Q: What does DFT (r2SCAN) give for Cd2Hg4STe5 [P3m1, No. 156]?
A: The formation enthalpy is -0.31 eV per atom.

Task: estimate the DFT (PBEsol) result for NiAu [P4/nmm, No. 129] (at a pressure of 4 GPa) (remark: without LO-TO splitting).
Answer: highest Γ-point phonon frequency 249 cm^-1

Task: estimate the DD-RSH-CAM result for RbBa2AgBr6 [R3, No. 146].
Answer: calculated band-gap energy 6.46 eV

Q: What does DFT-LDA give for Ca6SeTe3S2 [C2, No. 5] (remark: doubtful: it includes the strain energy of another functional's geometry)?
A: The formation enthalpy is -2.03 eV per atom.

Q: What does optB86b-vdW give for Hf2TiN2 [R-3m, No. 166]?
A: The volume per atom is 12.9 Å^3/atom.

Q: What does DFT (PBEsol) give for BaSr2O3 [P-3m1, No. 164]?
A: The Hill-averaged shear modulus GH is 50.33 GPa, the VRH Young's modulus is 126.6 GPa, the elastic stiffness coefficient c11 is 150.3 GPa, the elastic stiffness coefficient c12 is 52.03 GPa and the elastic stiffness coefficient c13 is 56.72 GPa.

Q: What does hybrid DFT (HSE06) give for ErAuCu4 [F-43m, No. 216] (+2.4% biaxial strain in (001), no Poisson relaxation)?
A: The calculated band-gap energy is 0.00 eV.

Task: estimate the r2SCAN+SOC result for Cs2Al2As2S [C2/m, No. 12].
Answer: calculated smallest direct gap 2.160 eV

Task: estimate the mTASK result for BeZnPb2P2As2 [P1, No. 1].
Answer: calculated smallest direct gap 0.522 eV

Task: estimate the LAK result for NaIn2SbTe2 [I-4m2, No. 119].
Answer: hole effective mass (harmonic mean over directions) 0.281 m_e

Task: estimate the hybrid DFT (HSE06) result for NiZrO3 [R-3] (+1.5% biaxial strain in the (10-10) plane).
Answer: volume per atom 11.6 Å^3/atom

Q: What does DFT (r2SCAN) give for orthorhombic Bi2SiO5 [Cmc21, No. 36] (uniaxially strained by -3% along [100])?
A: The total energy per atom referenced to zero strain is 3.907 meV/atom and the uniaxial stress σ (positive in tension) is -2.913 GPa.

Q: What does HISS give for CaMn2P2 [P-3m1, No. 164] ([0001] axis strained by +1.5%, remaining dimensions unchanged)?
A: The net magnetization is 2.00 μB per atom.

Q: What does DFT (r2SCAN) give for Ca2ZnSi [Amm2, No. 38]?
A: The formation enthalpy is -0.43 eV per atom.

Task: estimate the hybrid DFT (HSE06) result for LiAgO2 [Pmna, No. 53].
Answer: calculated smallest direct gap 2.611 eV

Q: What does DFT (r2SCAN) give for Sn2S3Se [Ima2] (-3% biaxial strain in the (001) plane)?
A: The unit cell dimension a is 7.306 angstrom, the lattice parameter b is 10.23 angstrom, the lattice parameter c is 7.547 angstrom, the crystallographic density Dx is 4.859 g/cm3, the mean nearest-neighbour (NN) spacing is 2.570 angstrom and the minimum first-shell coordination distance d_min of S is 2.551 angstrom.

Q: What does DFT (PBEsol) give for Rb2AgAuTe2 [P-6m2]?
A: The compression modulus is 29 GPa.

Task: estimate the SCAN result for NbV2Pd3 [P4/mmm, No. 123].
Answer: formation enthalpy -0.28 eV per atom

Task: estimate the GW (G0W0@PBEsol) result for ordered AgBSe1.5S0.5 [P1, No. 1].
Answer: calculated band-gap energy 2.14 eV

Task: estimate the DFT (r2SCAN) result for Tl2SnPbBr6 [R3, No. 146].
Answer: crystallographic density Dx 5.286 g/cm3, mean nearest-neighbour (NN) spacing 3.008 angstrom, unit cell dimension a 8.167 angstrom, lattice parameter c 19.81 angstrom and ⟨dNN⟩ (Sn site, 6-fold coordination) 2.976 angstrom

Q: What does AM05 give for MnZrF6 [Fm-3m] (on the lattice of MnTiF6)?
A: The maximum local spin moment is 4.528 μB.

Task: estimate the AM05 result for LaPdSb [F-43m, No. 216].
Answer: formation enthalpy -1.10 eV per atom

Q: What does DFT (PBEsol) give for TlCdInI6 [P312, No. 149]?
A: The CBM effective mass is 0.65 m_e.

Task: estimate the DFT-LDA result for CaCoGeSi2 [I4mm].
Answer: volume per atom 15.7 Å^3/atom

Q: What does mBEEF give for ordered BiTa0.5Nb0.5O4 [P2, No. 3]?
A: The formation enthalpy is -2.32 eV per atom.

Q: What does DFT (PBEsol) give for Sc5GaN6 [P2/m, No. 10] (remark: doubtful: the gap is so narrow that the bands may be inverted)?
A: The hole effective mass (harmonic mean over directions) is 0.359 m_e.

Task: estimate the PET-OMAD-S+D3(BJ) (machine-learned potential) result for ordered In0.75Ga0.25SbSe [Cm, No. 8].
Answer: formation enthalpy -0.21 eV per atom

Q: What does r2SCAN-L give for LuTiN2 [R-3m, No. 166] (constrained to the YTiN2 lattice)?
A: The DOS near EF (about ±0.2 eV) is 0.389 states/eV per atom and the Fermi-surface average of vF is 4.915 10⁵ m/s.

Q: What does PET-OMAD-S (machine-learned potential) give for ordered Mg0.2Zn0.8S [I-4, No. 82]?
A: The Hill-averaged shear modulus GH is 28.97 GPa, the VRH Young's modulus is 76.55 GPa, the elastic stiffness coefficient c11 is 102.5 GPa, the elastic stiffness coefficient c12 is 51.26 GPa, the elastic stiffness coefficient c13 is 59.71 GPa and the elastic stiffness coefficient c33 is 94.96 GPa.

Task: estimate the WC result for HfPt2Ga [P63/mmc].
Answer: DOS near EF (about ±0.2 eV) 0.426 states/eV per atom

Q: What does r2SCAN+rVV10 give for Cd3STe2 [Imm2, No. 44]?
A: The formation enthalpy is -0.60 eV per atom.

Task: estimate the DFT (r2SCAN) result for Zn5S4Te [I-4].
Answer: unit cell dimension a 8.743 angstrom, lattice parameter c 5.533 angstrom, crystallographic density Dx 4.576 g/cm3 and mean nearest-neighbour (NN) spacing 2.366 angstrom